DFT results

Q: What does PBEsol give for a two-dimensional (2D) nanosheet of InS (on the lattice of InSe)?
A: The E_vac − E_CBM is 4.95 eV.

Task: estimate the PBEsol result for a two-dimensional (2D) nanosheet of Hf2ZrS4Se2 (+0.8% uniaxial strain along a shortest lattice vector).
Answer: E_vac − E_CBM 5.15 eV

Q: What does PBE give for a two-dimensional (2D) nanosheet of Ca2ZnCl6?
A: The E_vac − E_CBM is 3.62 eV.

Task: estimate the PBE result for a sheet of WSSe (remark: doubtful).
Answer: E_vac − E_CBM 4.09 eV

Q: What does WC give for a sheet of NiO2?
A: The E_vac − E_CBM is 6.89 eV.

Q: What does PBE+D3(BJ) give for a sheet of HgSbSeS2?
A: The E_vac − E_CBM is 4.79 eV.

Task: estimate the HSE06@PBE result for a sheet of SnZrF6 (-0.5% biaxial strain in its plane).
Answer: E_vac − E_CBM 1.32 eV

Task: estimate the PBEsol result for a two-dimensional (2D) nanosheet of ZrSn2S3Se3 (remark: doubtful).
Answer: E_vac − E_CBM 5.73 eV

Q: What does HSEsol give for a two-dimensional (2D) nanosheet of SnGe5O3Se3 (remark: doubtful)?
A: The E_vac − E_CBM is 3.49 eV.

Task: estimate the PBEsol result for a sheet of WTe2 (-1.6% uniaxial strain in its plane, at right angles to a shortest lattice vector).
Answer: E_vac − E_CBM 3.49 eV

Task: estimate the PBEsol result for a two-dimensional (2D) nanosheet of Bi2Te2Se (+2% biaxial strain in its plane).
Answer: E_vac − E_CBM 4.90 eV

Q: What does PBEsol give for a two-dimensional (2D) nanosheet of PbO (on the lattice of SnO)?
A: The E_vac − E_CBM is 1.84 eV.